Simulation summary

amorphous SiO2 on an amorphous InGaZnO4 substrate, interstitial O (charge -2; 3.6 Å into the amorphous InGaZnO4 from the interface; nearest its centre are O at 0.0 Å, Zn at 2.1 Å and In at 2.1 Å) in a stack by PBEsol on HSE06 geometries (remark: atoms' shifts narrowly missed their lab check; one small model of the interface; includes a wider rearrangement of the stack) => change in initial-state O 1s binding energy caused by the defect at one atom 3.3 Å from its centre -0.33 eV, change in initial-state Zn 2p binding energy caused by the defect at one atom 3.4 Å from its centre -0.47 eV, change in initial-state Zn 2p binding energy caused by the defect at one atom 3.5 Å from its centre -0.45 eV
HfO2 on SiO2/Si(001), O vacancy (charge 0; 0.5 Å into the amorphous SiO2 from the SiO2/HfO2 interface nearest the channel's upper face; nearest its centre are Si at 1.5 Å, O at 2.0 Å and Hf at 2.0 Å) in a stack by PBEsol on HSE06 geometries (remark: atoms' shifts narrowly missed their lab check; one small model of the interface) => defect-induced initial-state O 1s binding-energy shift for one atom 2.8 Å from the defect center (lower-valued of 2 site types at that distance) -0.51 eV, defect-induced O 1s core-level binding energy shift (initial-state approximation, single atom at 2.8 Å from the defect centre, higher-valued of 2 groups there) -0.03 eV, change in initial-state Hf 4f binding energy caused by the defect at one atom 2.8 Å from its centre 0.45 eV, defect-induced initial-state O 1s binding-energy shift for one atom 2.9 Å from the defect center (lower-valued of 2 site types at that distance) -0.41 eV, defect-induced O 1s core-level binding energy shift (initial-state approximation, single atom at 2.9 Å from the defect centre, higher-valued of 2 groups there) 0.14 eV, change in initial-state Si 2p binding energy caused by the defect at one atom 2.9 Å from its centre 0.20 eV